DFT results

| Crystal | Symmetry | Case | Method | Volume [Å³/atom] |
|---|---|---|---|---|
| In5GaSe6 | Cm | +1% biaxial strain in the (001) plane | r2SCAN+D3(BJ) | 29.0 |
| Zn6Hg2S6TeSe | Imm2 | +0.8% biaxial strain in the (001) plane | HSE06 | 23.0 |
| Hf4MnGa | No. 124 | - | PBEsol | 18.5 |
| NbW7 | No. 123 | at 8 GPa | PBEsol | 15.5 |
| Cd3SiO | No. 74 | - | MACE-MPA-0 (machine-learned potential) | 18.8 |
| YScOS2 | No. 129 | - | MACE-MPA-0 (machine-learned potential) | 19.2 |
| Sc3O | P6322 | +1% biaxial strain in the (0001) plane | r²SCAN | 18.3 |
| YTaN2O | No. 26 | - | SOGGA | 12.7 |
| BaAl2ZrO6 | No. 148 | - | vdW-DF2 | 15.6 |
| BaSrMg5Au5 | No. 47 | - | PET-OMat-S (machine-learned potential) | 23.8 |
| Mn3Ge | No. 221 | - | LDA | 11.3 |
| BaCuBiS3 | P21/m | +1.5% uniaxial strain along [010] | MACE-MPA-0 (machine-learned potential) | 26.2 |